First-principles data

| compound | case | functional | remark | vacuum level offset ΔE_vac (positive polar face minus negative polar face) [eV] |
|---|---|---|---|---|
| freestanding (0001)-oriented film of wurtzite AlN (P63mc, 6 cation layers thick) | 2×2 periodicity, ion pairs adsorbed at 2 per 33 Å², OH⁻ on the positive side and H⁺ on the negative side | LDA on r2SCAN+rVV10 geometries | not checked against measurements; unsure, as the film's gap is nearly or fully closed in r2SCAN+rVV10; sensitive to the arrangement of H | -2.67 |
| freestanding polar orthorhombic (Pmn2_1) HfO2 (101) slab with 6 cation layers | indexed on a 3.4 × 5.1 × 3.8 Å cell, with 1 × (OH⁻ added on the positive face and H⁺ added on the negative face) per 26 Å² cell, faces named by its polarization as cut | r2SCAN+rVV10 | not checked against measurements; the film left that phase as it relaxed, and what it became depends on the search; sensitive to the arrangement of H | 0.41 |
| free-standing (101) slab of polar orthorhombic (Pca21) ZrO2 with 8 cation layers | polar c axis, 1 O replaced by N on the positive surface and as many H⁺ adsorbed on the negative surface per 37 Å² cell | LDA on r2SCAN+rVV10 geometries | not checked against measurements; sensitive to the arrangement of H | 0.39 |
| a free-standing (101) film of 8 cation layers cut from polar orthorhombic (Pca21) Hf0.5Zr0.5O2 | polar axis c, Hf and Zr in alternate planes, with 1 H2O taken up on each face and 1 × (H⁺ taken off on the positive face and H⁺ added on the negative face) per 37 Å² cell | PBEsol on r2SCAN+rVV10 geometries | not checked against measurements; sensitive to the arrangement of H | -0.26 |
| a free-standing (0001) film of 4 cation layers cut from wurtzite (P63mc) GaN | 2×2 cell, with 3 × (OH⁻ added on the positive face and H⁺ added on the negative face) per 35 Å² cell | LDA on r2SCAN+rVV10 geometries | not checked against measurements; sensitive to the arrangement of H | 0.69 |